Simulation summary

crystal & functional & lattice thermal conductivity in its best direction at 300 K by the Boltzmann equation in r2SCAN [W/(m K)] & rise in the lattice thermal conductivity in r2SCAN at 300 K with one isotope of each element [%] \\
\hline
wolframite TaInO₄ & r2SCAN meta-GGA & 16.04 & 0.08 \\